First-principles data

Pd3Si2Ti2 [R3m]; PBEsol; lattice constant a 4.185 Å; lattice constant c 21.32 Å
MgO4SiZn [Imma], copper substitutional on zinc, substituted fraction x = 1/4; r2SCAN+rVV10; net spin moment of the cell 1 μB; largest spin moment on one atom 0.681 μB
GaInS3 [R3c], (11-20)-oriented surface, thickness t = 6.4 Å; PBEsol; surface energy 0.40 J/m²
ordered Ca0.75Sr0.25 [Pm-3m]; PBEsol; density of states within about 0.2 eV of the Fermi level 1.253 states/eV per atom
ordered Sn0.5Ge0.5Se0.5S0.25Te0.25 [Pm]; rev-vdW-DF2; density 5.498 g/cm³; mean distance to the nearest neighbour 2.637 Å; lattice constant a 4.601 Å; lattice constant b 4.049 Å; lattice constant c 11.35 Å; β of the conventional cell 90.40 °
GeAsSe [Pnna], sheet, 1 layer; revPBE+D3(BJ); electron affinity 3.57 eV
Sb2Se2Te [R3m], bismuth substitutional on tellurium, substituted fraction x = 1/7; r2SCAN+D3(BJ); lattice constant a 4.105 Å; lattice constant c 29.50 Å; mean distance from the doped site to its 3 nearest neighbours 2.989 Å; change in volume per atom -0.352 %
ordered Hg0.5Cd0.5Te [P-4m2]; PET-OMat-S (machine-learned potential); shear modulus (Hill average) 13.46 GPa; Young's modulus (Hill average) 35.54 GPa; elastic constant C11 55.24 GPa; elastic constant C12 16.12 GPa; elastic constant C13 27.71 GPa; elastic constant C33 43.06 GPa